compound  space group  theory  density ρ [g/cc]  E$_{hull}$ (compound itself excluded from the hull) [meV atom⁻¹]  cohesive energy per atom [eV/atom]  Fermi-level density of states [per eV per atom]
Sr$_2$Pt$_2$Cd  Immm  r²SCAN  9.04  1  4.02  0.45